Relaxed structures from a DFT study of aniline adsorbed on fluorinated wurtzite ZnO(0001), with 5.6 bridging F per nm²

They can include metastable forms and reference structures, such as a clean host or a free molecule. Learned potentials proposed many of the starting structures, and made any amorphous part.

A slab (C6F6H13NO48Zn48), relaxed in r2SCAN+rVV10 with the first 54 atoms held:
122
Lattice="11.174 0 0 -5.587 9.677 0 0 0 32" pbc="T T F"
H 0.863 1.576 5
H 6.45 1.576 5
H 0.863 4.802 5
H 6.45 4.801 5
H 0.863 8.027 5
H 6.45 8.027 5
O 0.86 1.577 5.964
O 6.447 1.577 5.964
O 3.672 3.197 5.997
O 9.259 3.197 5.997
O 0.86 4.803 5.964
O 6.447 4.803 5.964
O -1.915 6.423 5.997
O 3.672 6.423 5.997
O 0.86 8.028 5.964
O 6.447 8.029 5.964
O -1.915 9.648 5.997
O 3.672 9.649 5.997
Zn 4.475 1.585 6.592
Zn 10.062 1.585 6.592
Zn 1.898 3.19 6.626
Zn 7.486 3.19 6.626
Zn -1.112 4.81 6.592
Zn 4.475 4.81 6.592
Zn -3.688 6.416 6.626
Zn 1.899 6.416 6.626
Zn -1.112 8.036 6.592
Zn 4.475 8.036 6.592
Zn -3.688 9.642 6.626
Zn 1.898 9.642 6.626
O 4.606 1.587 8.586
O 10.193 1.587 8.586
O 1.752 3.179 8.559
O 7.339 3.179 8.559
O -0.981 4.812 8.586
O 4.606 4.812 8.586
O 1.752 6.405 8.559
O 7.339 6.405 8.559
O -0.981 8.038 8.586
O 4.606 8.038 8.586
O -3.836 9.63 8.559
O 1.752 9.63 8.559
Zn 3.638 3.2 9.166
Zn 9.225 3.2 9.166
Zn -1.949 6.425 9.166
Zn 3.638 6.425 9.166
Zn -1.949 9.651 9.166
Zn 3.638 9.651 9.166
Zn 0.864 1.565 9.272
Zn 6.451 1.565 9.272
Zn 0.864 4.791 9.272
Zn 6.451 4.79 9.272
Zn 0.864 8.016 9.272
Zn 6.451 8.016 9.272
O 3.636 3.244 11.118
O 9.226 3.178 11.143
O -1.974 6.386 11.134
O 3.616 6.427 11.143
O 3.584 9.602 11.139
O -1.986 9.671 11.143
O 0.866 1.57 11.218
O 6.445 1.58 11.219
O 0.875 4.833 11.198
O 6.469 4.766 11.236
O 0.844 8.028 11.206
O 6.467 8.018 11.26
Zn 10.13 1.532 11.715
Zn 4.545 1.627 11.749
Zn -1.05 8.026 11.701
Zn 1.806 3.221 11.826
Zn -0.996 4.793 11.774
Zn 4.566 4.836 11.795
Zn 4.547 8.019 11.803
Zn 7.41 3.151 11.906
Zn 1.786 6.434 11.913
Zn 7.392 6.373 11.887
Zn 1.751 9.632 11.901
Zn -3.796 9.656 11.901
O -1.174 8.025 13.631
O 10.127 1.417 13.661
O 4.446 1.702 13.681
O 1.804 3.215 13.749
O -0.96 4.761 13.719
O 4.631 4.92 13.749
O 4.597 8.008 13.769
O 7.505 3.091 13.899
O 7.411 6.318 13.901
O 1.764 6.518 13.856
O 1.661 9.643 13.859
O 1.761 0.009 13.956
Zn 3.706 0.026 14.282
Zn 0.766 1.702 14.301
Zn -1.764 3.108 14.324
Zn 6.453 7.976 14.288
Zn 6.429 4.636 14.407
Zn -1.83 6.358 14.36
Zn 3.548 9.582 14.387
Zn 6.246 1.55 14.531
Zn 3.651 3.346 14.482
Zn 3.594 6.412 14.488
Zn 0.628 8.043 14.501
Zn 0.885 4.821 14.64
F -0.187 3.002 15.641
F 5.493 3.097 15.662
F -0.203 6.469 15.674
F -0.381 9.623 15.654
F 2.651 4.619 15.778
F 3.527 9.479 16.275
N 4.06 6.91 16.512
H 3.692 7.876 16.628
H 5.73 8.963 16.601
C 5.441 6.837 16.733
C 6.233 8 16.656
C -3.555 7.906 16.841
H -2.954 8.811 16.842
C 6.059 5.602 16.967
H 3.526 6.18 16.974
H 5.453 4.708 17.058
C 7.439 5.529 17.122
C -2.94 6.676 17.055
H -1.869 6.62 17.204
H 7.895 4.566 17.327

A slab (C6F6H13NO48Zn48), relaxed in r2SCAN+rVV10 with the first 54 atoms held:
122
Lattice="11.174 0 0 -5.587 9.677 0 0 0 32" pbc="T T F"
H 0.863 1.576 5
H 6.45 1.576 5
H 0.863 4.802 5
H 6.45 4.801 5
H 0.863 8.027 5
H 6.45 8.027 5
O 0.86 1.577 5.964
O 6.447 1.577 5.964
O 3.672 3.197 5.997
O 9.259 3.197 5.997
O 0.86 4.803 5.964
O 6.447 4.803 5.964
O -1.915 6.423 5.997
O 3.672 6.423 5.997
O 0.86 8.028 5.964
O 6.447 8.029 5.964
O -1.915 9.648 5.997
O 3.672 9.649 5.997
Zn 4.475 1.585 6.592
Zn 10.062 1.585 6.592
Zn 1.898 3.19 6.626
Zn 7.486 3.19 6.626
Zn -1.112 4.81 6.592
Zn 4.475 4.81 6.592
Zn -3.688 6.416 6.626
Zn 1.899 6.416 6.626
Zn -1.112 8.036 6.592
Zn 4.475 8.036 6.592
Zn -3.688 9.642 6.626
Zn 1.898 9.642 6.626
O 4.606 1.587 8.586
O 10.193 1.587 8.586
O 1.752 3.179 8.559
O 7.339 3.179 8.559
O -0.981 4.812 8.586
O 4.606 4.812 8.586
O 1.752 6.405 8.559
O 7.339 6.405 8.559
O -0.981 8.038 8.586
O 4.606 8.038 8.586
O -3.836 9.63 8.559
O 1.752 9.63 8.559
Zn 3.638 3.2 9.166
Zn 9.225 3.2 9.166
Zn -1.949 6.425 9.166
Zn 3.638 6.425 9.166
Zn -1.949 9.651 9.166
Zn 3.638 9.651 9.166
Zn 0.864 1.565 9.272
Zn 6.451 1.565 9.272
Zn 0.864 4.791 9.272
Zn 6.451 4.79 9.272
Zn 0.864 8.016 9.272
Zn 6.451 8.016 9.272
O 3.635 0.019 11.113
O 3.61 3.215 11.14
O 9.202 3.172 11.136
O -1.99 6.461 11.144
O 3.644 9.634 11.143
O 6.468 1.542 11.234
O 0.881 1.614 11.197
O 0.845 4.812 11.21
O 3.58 6.378 11.15
O 0.854 8.021 11.223
O 6.452 8.019 11.217
O 6.469 4.784 11.251
Zn -1.052 4.817 11.701
Zn 4.546 7.985 11.707
Zn 4.558 1.619 11.775
Zn 10.182 1.578 11.762
Zn 4.562 4.792 11.808
Zn -1.045 8.088 11.765
Zn -3.782 9.671 11.818
Zn 1.785 3.217 11.919
Zn 7.392 3.151 11.9
Zn 1.746 6.407 11.922
Zn 7.37 6.417 11.908
Zn 1.82 9.599 11.886
O -1.164 4.844 13.63
O 10.236 1.544 13.709
O 4.612 1.722 13.721
O 4.542 7.874 13.664
O -1.124 8.208 13.7
O -3.786 9.67 13.739
O 4.605 4.798 13.773
O 7.438 3.054 13.903
O 1.752 3.306 13.865
O 1.684 6.422 13.909
O 7.341 6.463 13.937
O 1.924 9.523 13.872
Zn 6.425 1.412 14.349
Zn -1.82 3.156 14.332
Zn 3.567 6.344 14.318
Zn -1.911 6.52 14.28
Zn 6.37 8.147 14.291
Zn 3.824 9.581 14.287
Zn 6.477 4.734 14.421
Zn 3.647 0.162 14.486
Zn 3.596 3.204 14.487
Zn 0.616 4.824 14.527
Zn 0.888 1.6 14.617
Zn 0.662 8.048 14.561
F -0.436 6.508 15.63
F 5.391 9.431 15.641
F 5.564 0.062 15.674
F -0.288 3.285 15.682
F 2.611 1.39 15.778
F 6.473 4.45 16.288
H 5.03 6.146 16.445
N 3.93 3.74 16.497
H 4.961 3.836 16.59
C 3.958 6.172 16.623
C 3.28 4.95 16.808
H 3.873 8.302 16.833
C 3.308 7.379 16.924
H 3.542 2.933 16.977
C 1.957 4.959 17.256
H 1.428 4.022 17.395
C 1.994 7.381 17.371
C 1.336 6.165 17.553
H 1.491 8.312 17.603
H 0.317 6.154 17.913

A slab (C6F6H13NO48Zn48), relaxed in r2SCAN+rVV10 with the first 54 atoms held:
122
Lattice="11.174 0 0 -5.587 9.677 0 0 0 32" pbc="T T F"
H 0.863 1.576 5
H 6.45 1.576 5
H 0.863 4.802 5
H 6.45 4.801 5
H 0.863 8.027 5
H 6.45 8.027 5
O 0.86 1.577 5.964
O 6.447 1.577 5.964
O 3.672 3.197 5.997
O 9.259 3.197 5.997
O 0.86 4.803 5.964
O 6.447 4.803 5.964
O -1.915 6.423 5.997
O 3.672 6.423 5.997
O 0.86 8.028 5.964
O 6.447 8.029 5.964
O -1.915 9.648 5.997
O 3.672 9.649 5.997
Zn 4.475 1.585 6.592
Zn 10.062 1.585 6.592
Zn 1.898 3.19 6.626
Zn 7.486 3.19 6.626
Zn -1.112 4.81 6.592
Zn 4.475 4.81 6.592
Zn -3.688 6.416 6.626
Zn 1.899 6.416 6.626
Zn -1.112 8.036 6.592
Zn 4.475 8.036 6.592
Zn -3.688 9.642 6.626
Zn 1.898 9.642 6.626
O 4.606 1.587 8.586
O 10.193 1.587 8.586
O 1.752 3.179 8.559
O 7.339 3.179 8.559
O -0.981 4.812 8.586
O 4.606 4.812 8.586
O 1.752 6.405 8.559
O 7.339 6.405 8.559
O -0.981 8.038 8.586
O 4.606 8.038 8.586
O -3.836 9.63 8.559
O 1.752 9.63 8.559
Zn 3.638 3.2 9.166
Zn 9.225 3.2 9.166
Zn -1.949 6.425 9.166
Zn 3.638 6.425 9.166
Zn -1.949 9.651 9.166
Zn 3.638 9.651 9.166
Zn 0.864 1.565 9.272
Zn 6.451 1.565 9.272
Zn 0.864 4.791 9.272
Zn 6.451 4.79 9.272
Zn 0.864 8.016 9.272
Zn 6.451 8.016 9.272
O 3.637 0.018 11.117
O 3.615 3.202 11.143
O 9.199 3.161 11.134
O -1.987 6.446 11.143
O 3.584 6.377 11.14
O 3.639 9.63 11.143
O 6.469 1.54 11.236
O 0.875 1.607 11.198
O 0.844 4.802 11.206
O 0.858 8.031 11.219
O 6.454 8.021 11.218
O 6.467 4.792 11.26
Zn -1.05 4.801 11.7
Zn 4.543 7.984 11.715
Zn -1.042 8.079 11.748
Zn 4.566 1.611 11.795
Zn 10.177 1.568 11.773
Zn 4.546 4.793 11.804
Zn -3.78 9.672 11.825
Zn 7.391 3.147 11.888
Zn 1.786 3.208 11.913
Zn 1.751 6.406 11.902
Zn 7.378 6.43 11.901
Zn 1.822 9.602 11.906
O -1.176 4.802 13.631
O 10.213 1.538 13.718
O 4.631 1.696 13.749
O 4.541 7.872 13.661
O -1.141 8.154 13.68
O -3.782 9.665 13.748
O 4.595 4.782 13.77
O 7.41 3.092 13.902
O 1.76 3.291 13.856
O 1.661 6.416 13.861
O 1.918 9.543 13.898
O 7.347 6.46 13.957
Zn 6.451 4.749 14.289
Zn -1.882 6.479 14.282
Zn 6.354 8.154 14.3
Zn 3.822 9.562 14.322
Zn 6.428 1.41 14.409
Zn 9.343 3.134 14.36
Zn 3.549 6.359 14.387
Zn 3.653 0.122 14.48
Zn 3.59 3.186 14.491
Zn 0.626 4.816 14.5
Zn 0.66 8.002 14.532
Zn 0.883 1.592 14.64
F 5.404 9.463 15.638
F -0.209 3.249 15.676
F -0.381 6.4 15.654
F -0.093 9.549 15.662
F 2.654 1.398 15.776
F 3.544 6.274 16.276
N 4.049 3.699 16.514
H 3.691 4.67 16.626
H 5.739 5.738 16.6
C 5.43 3.615 16.736
C 6.233 4.77 16.657
C 7.619 4.662 16.844
H -2.946 5.561 16.843
C 6.036 2.374 16.972
H 3.51 2.977 16.981
H 5.421 1.486 17.061
C 7.416 2.288 17.128
C 8.221 3.428 17.06
H -1.882 3.362 17.21
H 7.862 1.32 17.334

A slab (C6F6H13NO48Zn48), relaxed in r2SCAN+rVV10 with the first 54 atoms held:
122
Lattice="11.174 0 0 -5.587 9.677 0 0 0 32" pbc="T T F"
H 0.863 1.576 5
H 6.45 1.576 5
H 0.863 4.802 5
H 6.45 4.801 5
H 0.863 8.027 5
H 6.45 8.027 5
O 0.86 1.577 5.964
O 6.447 1.577 5.964
O 3.672 3.197 5.997
O 9.259 3.197 5.997
O 0.86 4.803 5.964
O 6.447 4.803 5.964
O -1.915 6.423 5.997
O 3.672 6.423 5.997
O 0.86 8.028 5.964
O 6.447 8.029 5.964
O -1.915 9.648 5.997
O 3.672 9.649 5.997
Zn 4.475 1.585 6.592
Zn 10.062 1.585 6.592
Zn 1.898 3.19 6.626
Zn 7.486 3.19 6.626
Zn -1.112 4.81 6.592
Zn 4.475 4.81 6.592
Zn -3.688 6.416 6.626
Zn 1.899 6.416 6.626
Zn -1.112 8.036 6.592
Zn 4.475 8.036 6.592
Zn -3.688 9.642 6.626
Zn 1.898 9.642 6.626
O 4.606 1.587 8.586
O 10.193 1.587 8.586
O 1.752 3.179 8.559
O 7.339 3.179 8.559
O -0.981 4.812 8.586
O 4.606 4.812 8.586
O 1.752 6.405 8.559
O 7.339 6.405 8.559
O -0.981 8.038 8.586
O 4.606 8.038 8.586
O -3.836 9.63 8.559
O 1.752 9.63 8.559
Zn 3.638 3.2 9.166
Zn 9.225 3.2 9.166
Zn -1.949 6.425 9.166
Zn 3.638 6.425 9.166
Zn -1.949 9.651 9.166
Zn 3.638 9.651 9.166
Zn 0.864 1.565 9.272
Zn 6.451 1.565 9.272
Zn 0.864 4.791 9.272
Zn 6.451 4.79 9.272
Zn 0.864 8.016 9.272
Zn 6.451 8.016 9.272
O 3.624 3.17 11.144
O 9.199 3.177 11.138
O -1.946 6.427 11.139
O 3.62 6.404 11.116
O 3.605 9.638 11.142
O 3.608 0.029 11.167
O 0.847 1.556 11.204
O 0.851 4.774 11.194
O 6.491 4.833 11.219
O 0.873 8.02 11.215
O 6.41 8.03 11.223
O 6.466 1.588 11.26
Zn 4.573 4.8 11.697
Zn -1.032 8.069 11.688
Zn 10.136 1.569 11.787
Zn -1.028 4.778 11.78
Zn 1.797 6.369 11.839
Zn 4.509 8.019 11.812
Zn 4.588 1.614 11.852
Zn 1.772 3.169 11.853
Zn 7.4 3.223 11.914
Zn 7.403 6.466 11.871
Zn -3.835 9.632 11.886
Zn 1.801 9.624 11.902
O 4.63 4.736 13.627
O -1.049 8.165 13.649
O 10.167 1.534 13.724
O -1.058 4.772 13.709
O 4.373 7.952 13.745
O 1.756 3.116 13.794
O 1.77 6.321 13.773
O 4.652 1.658 13.887
O 7.381 3.333 13.907
O -3.689 6.571 13.855
O 1.733 9.541 13.895
O -3.852 9.588 13.865
Zn 3.616 0.056 14.245
Zn 6.426 4.987 14.31
Zn -1.786 6.454 14.261
Zn 0.781 7.883 14.268
Zn 6.594 1.607 14.446
Zn 3.588 3.291 14.351
Zn 0.786 1.558 14.473
Zn 9.314 3.127 14.536
Zn 3.652 6.254 14.457
Zn 6.195 7.998 14.517
Zn 3.66 9.667 14.534
Zn 0.795 4.757 14.606
F 5.54 6.266 15.646
F -0.227 6.623 15.633
F 8.289 1.583 15.701
F 2.797 4.798 15.67
F -0.277 3.461 15.817
F 5.237 9.275 15.836
N 1.425 1.485 16.553
H -2.926 8.803 16.59
C -2.256 9.657 16.66
H 0.802 0.701 16.76
C 2.786 1.276 16.761
H -0.5 8.44 16.786
C -0.881 9.456 16.817
H 1.045 2.376 16.86
C 5.563 0.86 17.016
C 3.649 2.355 16.993
H 6.628 0.71 17.145
C 5.02 2.142 17.111
H 3.241 3.353 17.104
H 5.667 2.991 17.308

A slab (C6F6H13NO48Zn48), relaxed in r2SCAN+rVV10 with the first 54 atoms held:
122
Lattice="11.174 0 0 -5.587 9.677 0 0 0 32" pbc="T T F"
H 0.863 1.576 5
H 6.45 1.576 5
H 0.863 4.802 5
H 6.45 4.801 5
H 0.863 8.027 5
H 6.45 8.027 5
O 0.86 1.577 5.964
O 6.447 1.577 5.964
O 3.672 3.197 5.997
O 9.259 3.197 5.997
O 0.86 4.803 5.964
O 6.447 4.803 5.964
O -1.915 6.423 5.997
O 3.672 6.423 5.997
O 0.86 8.028 5.964
O 6.447 8.029 5.964
O -1.915 9.648 5.997
O 3.672 9.649 5.997
Zn 4.475 1.585 6.592
Zn 10.062 1.585 6.592
Zn 1.898 3.19 6.626
Zn 7.486 3.19 6.626
Zn -1.112 4.81 6.592
Zn 4.475 4.81 6.592
Zn -3.688 6.416 6.626
Zn 1.899 6.416 6.626
Zn -1.112 8.036 6.592
Zn 4.475 8.036 6.592
Zn -3.688 9.642 6.626
Zn 1.898 9.642 6.626
O 4.606 1.587 8.586
O 10.193 1.587 8.586
O 1.752 3.179 8.559
O 7.339 3.179 8.559
O -0.981 4.812 8.586
O 4.606 4.812 8.586
O 1.752 6.405 8.559
O 7.339 6.405 8.559
O -0.981 8.038 8.586
O 4.606 8.038 8.586
O -3.836 9.63 8.559
O 1.752 9.63 8.559
Zn 3.638 3.2 9.166
Zn 9.225 3.2 9.166
Zn -1.949 6.425 9.166
Zn 3.638 6.425 9.166
Zn -1.949 9.651 9.166
Zn 3.638 9.651 9.166
Zn 0.864 1.565 9.272
Zn 6.451 1.565 9.272
Zn 0.864 4.791 9.272
Zn 6.451 4.79 9.272
Zn 0.864 8.016 9.272
Zn 6.451 8.016 9.272
O 3.605 3.201 11.134
O 9.207 3.196 11.141
O -1.988 6.389 11.122
O 3.614 6.409 11.131
O -1.996 9.626 11.135
O 9.197 0.017 11.156
O 6.442 1.532 11.209
O 0.903 4.813 11.226
O 6.465 4.822 11.204
O 0.884 8.026 11.23
O 6.473 8.024 11.214
O 0.861 1.567 11.252
Zn 4.54 1.574 11.698
Zn -1.005 4.813 11.732
Zn 4.58 4.803 11.747
Zn -1.036 7.997 11.706
Zn 4.561 8.044 11.662
Zn 10.145 1.615 11.821
Zn 7.345 3.179 11.823
Zn 1.791 3.187 11.91
Zn 1.81 6.429 11.928
Zn 7.384 6.415 11.948
Zn -3.806 9.62 11.927
Zn 1.793 9.631 11.945
O 4.471 1.563 13.639
O -1.094 7.941 13.629
O 4.52 8.056 13.583
O -0.918 4.776 13.672
O 4.612 4.779 13.687
O 10.14 1.707 13.825
O 7.291 3.104 13.754
O 1.804 3.18 13.903
O 1.869 6.454 13.932
O 7.381 6.455 13.903
O -3.797 9.607 13.944
O 1.812 9.622 13.954
Zn 3.733 3.207 14.333
Zn 9.125 3.324 14.284
Zn 3.788 6.413 14.297
Zn -1.872 9.576 14.25
Zn 3.728 9.662 14.322
Zn 6.275 1.552 14.444
Zn 0.812 1.538 14.487
Zn 0.848 4.859 14.45
Zn -1.901 6.307 14.48
Zn 0.674 8.027 14.523
Zn 6.26 7.984 14.521
Zn 6.447 4.777 14.63
F -0.301 9.617 15.638
F 5.472 3.117 15.684
F 8.406 4.649 15.673
F 5.297 6.434 15.678
F -0.245 6.602 15.703
F 5.224 9.476 15.684
H -0.686 2.087 16.807
C 0.281 2.579 16.813
C 0.367 3.977 16.765
H -0.527 4.588 16.762
C 1.42 1.791 16.933
C 1.635 4.566 16.859
H 1.707 5.649 16.893
H 1.313 0.717 17.045
C 2.789 3.798 16.978
H 4.69 2.057 17.073
C 2.7 2.391 17.062
H 3.755 4.275 17.103
H 3.762 0.646 17.194
N 3.799 1.644 17.323

A slab (F6H6O48Zn48), relaxed in r2SCAN+rVV10 with the first 54 atoms held:
108
Lattice="11.174 0 0 -5.587 9.677 0 0 0 28" pbc="T T F"
H 0.863 1.576 5
H 6.45 1.576 5
H 0.863 4.802 5
H 6.45 4.801 5
H 0.863 8.027 5
H 6.45 8.027 5
O 0.86 1.577 5.964
O 6.447 1.577 5.964
O 3.672 3.197 5.997
O 9.259 3.197 5.997
O 0.86 4.803 5.964
O 6.447 4.803 5.964
O -1.915 6.423 5.997
O 3.672 6.423 5.997
O 0.86 8.028 5.964
O 6.447 8.029 5.964
O -1.915 9.648 5.997
O 3.672 9.649 5.997
Zn 4.475 1.585 6.592
Zn 10.062 1.585 6.592
Zn 1.898 3.19 6.626
Zn 7.486 3.19 6.626
Zn -1.112 4.81 6.592
Zn 4.475 4.81 6.592
Zn -3.688 6.416 6.626
Zn 1.899 6.416 6.626
Zn -1.112 8.036 6.592
Zn 4.475 8.036 6.592
Zn -3.688 9.642 6.626
Zn 1.898 9.642 6.626
O 4.606 1.587 8.586
O 10.193 1.587 8.586
O 1.752 3.179 8.559
O 7.339 3.179 8.559
O -0.981 4.812 8.586
O 4.606 4.812 8.586
O 1.752 6.405 8.559
O 7.339 6.405 8.559
O -0.981 8.038 8.586
O 4.606 8.038 8.586
O -3.836 9.63 8.559
O 1.752 9.63 8.559
Zn 3.638 3.2 9.166
Zn 9.225 3.2 9.166
Zn -1.949 6.425 9.166
Zn 3.638 6.425 9.166
Zn -1.949 9.651 9.166
Zn 3.638 9.651 9.166
Zn 0.864 1.565 9.272
Zn 6.451 1.565 9.272
Zn 0.864 4.791 9.272
Zn 6.451 4.79 9.272
Zn 0.864 8.016 9.272
Zn 6.451 8.016 9.272
O 3.618 0.003 11.15
O 9.235 3.149 11.146
O 3.62 3.25 11.122
O -1.951 6.397 11.148
O 3.606 6.432 11.12
O 3.591 9.597 11.144
O 0.856 1.576 11.236
O 6.425 1.601 11.207
O 0.869 4.802 11.187
O 6.473 4.777 11.241
O 0.837 8.05 11.183
O 6.488 8.016 11.287
Zn 10.128 1.512 11.775
Zn 4.54 1.647 11.775
Zn -0.995 4.773 11.768
Zn 4.551 4.847 11.787
Zn -1.028 8.043 11.756
Zn 4.543 8.001 11.783
Zn 1.817 0.007 11.894
Zn 7.415 3.147 11.893
Zn 1.806 3.223 11.878
Zn 1.76 6.435 11.85
Zn 7.424 6.356 11.89
Zn 1.734 9.65 11.874
O 10.103 1.321 13.743
O 4.428 1.77 13.709
O -0.98 4.712 13.705
O 4.612 5.01 13.717
O 1.656 6.503 13.745
O -1.114 8.07 13.684
O 7.227 0.054 13.805
O 1.793 3.22 13.813
O 4.637 7.952 13.761
O 7.509 3.108 13.874
O 1.795 0.018 13.976
O 7.457 6.324 13.973
Zn 6.498 7.988 14.074
Zn 3.761 0.061 14.323
Zn 9.399 3.069 14.341
Zn 6.405 4.652 14.338
Zn -1.745 6.37 14.33
Zn 3.481 9.443 14.324
Zn 0.76 1.692 14.354
Zn 6.238 1.622 14.528
Zn 3.663 3.442 14.5
Zn 3.454 6.459 14.514
Zn 0.861 4.863 14.613
Zn 0.748 8.073 14.637
F 5.526 3.296 15.637
F 5.297 0.058 15.664
F -0.233 2.937 15.665
F 2.734 4.88 15.683
F -0.233 6.424 15.677
F 2.778 8.106 15.669
